Simulation summary

1. a-In-Ga-O (cation ratio In:Ga = 1:5), Ga atom (bonded to 5 O at 1.85 to 2.03 Å), defect-free, quenched sample 1: r2SCAN with semicore states (remark: such values missed their lab check; a learned potential made the glass) quadrupole coupling C_Q of ⁷¹Ga -19.4 MHz
2. low-density amorphous InGaZnO₄ (4.75 g/cm³), Ga atom (bonded to 4 O at 1.82 to 1.98 Å), defect-free, quenched sample 2: LAK on r2SCAN geometries (remark: such values missed their lab check; a learned potential made the glass) quadrupole coupling C_Q of ⁷¹Ga 26.9 MHz
3. a-Ga-Zn-O (cation ratio Ga:Zn = 1:2), Ga atom (bonded to 4 O; 3.08 Å from the defect) at an O vacancy (charge 0; the missing O was bonded to 1 Ga and 2 Zn; nearest metals Ga at 1.5 Å, Zn at 1.6 Å, Zn at 2.0 Å, Ga at 3.1 Å and Zn at 3.6 Å): r2SCAN (remark: such values missed their lab check; a learned potential made the glass) quadrupole coupling C_Q of ⁷¹Ga 10.7 MHz, field-gradient asymmetry η 0.64
4. amorphous In-Ga oxide (In:Ga = 3:1), Ga atom (bonded to 5 O; to 4 O without the defect; 3.53 Å from the defect) at an O vacancy holding one H (charge +1; as H on metal; the missing O was bonded to 3 In and 1 Ga; nearest metals In at 2.0 Å, In at 2.2 Å, In at 2.3 Å, Ga at 2.9 Å and In at 3.7 Å): LAK on r2SCAN geometries (remark: such values missed their lab check; a learned potential made the glass) quadrupole coupling C_Q of ⁷¹Ga -31.7 MHz
5. amorphous oxide with a metal composition of In:Ga:Zn = 3:2:1, Ga atom (bonded to 4 O; 3.93 Å from the defect) (the lower in coupling of 2 such) at an O vacancy holding one H (charge +1; as H on metal; the missing O was bonded to 3 In and 1 Ga; nearest metals Ga at 2.1 Å, In at 2.2 Å, In at 2.3 Å, In at 2.6 Å and Zn at 3.6 Å): r2SCAN (remark: such values missed their lab check; a learned potential made the glass) quadrupole coupling C_Q of ⁷¹Ga 24.0 MHz, field-gradient asymmetry η 0.26
6. amorphous In-Ga-Zn oxide (In:Ga:Zn = 2:1:1), Ga atom (bonded to 4 O; 3.41 Å from the defect) at an O vacancy holding two H (charge 0; as two H on metals; the missing O was bonded to 1 In, 1 Ga and 2 Zn; nearest metals In at 1.9 Å, Ga at 2.0 Å, Zn at 2.1 Å, Zn at 2.2 Å and Zn at 3.6 Å): r2SCAN (remark: such values missed their lab check; a learned potential made the glass) quadrupole coupling C_Q of ⁷¹Ga -19.6 MHz, field-gradient asymmetry η 0.56
7. amorphous oxide with a metal composition of In:Ga:Zn = 2:3:1, Ga atom (bonded to 4 O at 1.83 to 1.86 Å) (the lower in coupling of 2 such), defect-free, quenched sample 1: HSE06 on r2SCAN geometries (remark: such values missed their lab check; a learned potential made the glass) quadrupole coupling C_Q of ⁷¹Ga -17.9 MHz
8. a-In-Ga-O (cation ratio In:Ga = 2:1), Ga atom (bonded to 4 O; 1.77 Å from the defect) at an O vacancy (charge +2; the missing O was bonded to 2 In and 1 Ga; nearest metals Ga at 1.8 Å, In at 2.5 Å, In at 2.6 Å, In at 2.9 Å and In at 3.4 Å): r2SCAN (remark: such values missed their lab check; a learned potential made the glass; includes a lasting rearrangement of the glass) quadrupole coupling C_Q of ⁷¹Ga 22.8 MHz, field-gradient asymmetry η 0.70
9. amorphous-phase Ga₂O₃, Ga atom (bonded to 5 O; 3.62 Å from the defect) at interstitial H (charge -1; as H on metal; nearest metals Ga at 1.6 Å, Ga at 2.8 Å, Ga at 2.9 Å, Ga at 3.0 Å and Ga at 3.2 Å): r2SCAN (remark: such values missed their lab check; a learned potential made the glass; usually not the lowest form at this charge) quadrupole coupling C_Q of ⁷¹Ga -9.8 MHz, field-gradient asymmetry η 0.78
10. amorphous oxide with a metal composition of In:Ga:Zn = 3:1:1, Ga atom (bonded to 4 O; 3.08 Å from the defect) at an O vacancy (charge +2; the missing O was bonded to 2 In and 1 Zn; nearest metals In at 2.6 Å, In at 2.6 Å, Zn at 2.9 Å, Ga at 3.1 Å and In at 3.5 Å): r2SCAN (remark: such values missed their lab check; a learned potential made the glass; includes a lasting rearrangement of the glass) quadrupole coupling C_Q of ⁷¹Ga -15.7 MHz, field-gradient asymmetry η 0.10
11. amorphous In-Ga-Zn oxide (In:Ga:Zn = 1:3:2), Ga atom (bonded to 4 O; 3.72 Å from the defect) at an O vacancy holding one H (charge -1; as H on metal; the missing O was bonded to 2 In and 1 Ga; nearest metals Ga at 1.8 Å, In at 1.8 Å, In at 2.0 Å, Ga at 3.2 Å and Ga at 3.2 Å): r2SCAN (remark: such values missed their lab check; a learned potential made the glass; it may ionize in a larger cell; metals trap two of the electrons, and in HSE06 such forms are almost never as stable as charge +1) quadrupole coupling C_Q of ⁷¹Ga -14.1 MHz, field-gradient asymmetry η 0.67
12. amorphous oxide with a metal composition of In:Ga:Zn = 1:2:1, Ga atom (bonded to 4 O at 1.85 to 1.87 Å), defect-free, quenched sample 3: HSE06 on r2SCAN geometries (remark: such values missed their lab check; a learned potential made the glass; the sign means little, as η is near 1) quadrupole coupling C_Q of ⁷¹Ga 12.6 MHz
13. amorphous In-Ga-Zn oxide (In:Ga:Zn = 1:1:2), Ga atom (bonded to 5 O; 3.63 Å from the defect) at interstitial H (charge -1; as a hydroxyl; nearest metals Zn at 2.5 Å, In at 2.6 Å, Zn at 2.6 Å, Zn at 2.9 Å and Zn at 3.0 Å): LAK on r2SCAN geometries (remark: such values missed their lab check; a learned potential made the glass; it may ionize in a larger cell; metals trap two of the electrons, and in HSE06 such forms are almost never as stable as charge +1; includes a lasting rearrangement of the glass) quadrupole coupling C_Q of ⁷¹Ga 17.2 MHz
14. amorphous oxide with a metal composition of In:Ga:Zn = 4:2:3, Ga atom (bonded to 5 O at 1.84 to 2.32 Å), defect-free, quenched sample 1: r2SCAN with semicore states (remark: such values missed their lab check; a learned potential made the glass) quadrupole coupling C_Q of ⁷¹Ga -19.2 MHz
15. a-Ga-Zn-O (cation ratio Ga:Zn = 1:1), Ga atom (bonded to 4 O; 3.79 Å from the defect) at an O vacancy holding one H (charge +1; as H on metal; the missing O was bonded to 2 Ga and 2 Zn; nearest metals Ga at 1.8 Å, Zn at 2.0 Å, Ga at 2.5 Å, Zn at 2.7 Å and Zn at 2.9 Å): HSE06 on r2SCAN geometries (remark: such values missed their lab check; a learned potential made the glass; the sign means little, as η is near 1) quadrupole coupling C_Q of ⁷¹Ga 11.6 MHz
16. amorphous oxide with a metal composition of In:Ga:Zn = 1:1:4, Ga atom (bonded to 4 O; 3.73 Å from the defect) at an O vacancy holding two H (charge +2; as one H on metal and a hydroxyl; the missing O was bonded to 4 Zn; nearest metals Zn at 2.0 Å, Zn at 2.3 Å, Zn at 2.3 Å, Zn at 2.3 Å and Zn at 3.5 Å): HSE06 on r2SCAN geometries (remark: such values missed their lab check; a learned potential made the glass) quadrupole coupling C_Q of ⁷¹Ga 16.9 MHz
17. amorphous oxide with a metal composition of In:Ga:Zn = 2:1:2, Ga atom (with a share of the trapped electrons; neighbours O at 1.90, 1.93, 1.93 and 2.11 Å; nearest metal Zn at 2.52 Å; 1.67 Å from the defect) at an O vacancy (charge 0; the missing O was bonded to 1 In, 1 Ga and 2 Zn; nearest metals Zn at 1.5 Å, Ga at 1.7 Å, In at 1.9 Å, Zn at 2.6 Å and Zn at 3.6 Å): r2SCAN (remark: such values missed their lab check; a learned potential made the glass) quadrupole coupling C_Q of ⁷¹Ga 12.1 MHz, field-gradient asymmetry η 0.68
18. a-In-Ga-O (cation ratio In:Ga = 1:1), Ga atom (bonded to 4 O; 2.68 Å from the defect) at an O vacancy holding one H (charge +1; as H on metal; the missing O was bonded to 1 In and 3 Ga; nearest metals Ga at 1.8 Å, In at 2.0 Å, Ga at 2.5 Å, Ga at 2.7 Å and Ga at 3.0 Å): HSE06 on r2SCAN geometries (remark: such values missed their lab check; a learned potential made the glass) quadrupole coupling C_Q of ⁷¹Ga 19.5 MHz
19. a-In-Ga-O (cation ratio In:Ga = 1:2), Ga atom (bonded to 4 O at 1.82 to 1.92 Å) (the lower in coupling of 2 such), defect-free, quenched sample 2: r2SCAN (remark: such values missed their lab check; a learned potential made the glass) quadrupole coupling C_Q of ⁷¹Ga -12.5 MHz, field-gradient asymmetry η 0.89
20. amorphous In-Ga-Zn oxide (In:Ga:Zn = 4:1:1), Ga atom (bonded to 4 O; 2.46 Å from the defect) at interstitial H (charge +1; as a hydroxyl; nearest metals Ga at 2.5 Å, In at 2.5 Å, In at 2.5 Å, Zn at 2.7 Å and In at 3.3 Å): r2SCAN (remark: such values missed their lab check; a learned potential made the glass) quadrupole coupling C_Q of ⁷¹Ga 9.4 MHz, field-gradient asymmetry η 0.73
21. a-Ga-Zn-O (cation ratio Ga:Zn = 5:1), Ga atom (with a share of the trapped electrons; neighbours O at 1.88, 1.90 and 1.91 Å; nearest metal Ga at 2.44 Å; 1.65 Å from the defect) at an O vacancy (charge 0; the missing O was bonded to 3 Ga; nearest metals Ga at 1.5 Å, Ga at 1.6 Å, Ga at 2.2 Å, Ga at 3.4 Å and Ga at 3.7 Å): LAK on r2SCAN geometries (remark: such values missed their lab check; a learned potential made the glass) quadrupole coupling C_Q of ⁷¹Ga -33.8 MHz, field-gradient asymmetry η 0.24
22. amorphous oxide with a metal composition of In:Ga:Zn = 2:2:1, Ga atom (bonded to 5 O; 3.67 Å from the defect) at interstitial H (charge -1; as H on metal; nearest metals Ga at 1.6 Å, In at 2.7 Å, Zn at 2.8 Å, In at 3.1 Å and Ga at 3.5 Å): r2SCAN (remark: such values missed their lab check; a learned potential made the glass; usually not the lowest form at this charge; includes a lasting rearrangement of the glass) quadrupole coupling C_Q of ⁷¹Ga 11.4 MHz, field-gradient asymmetry η 0.65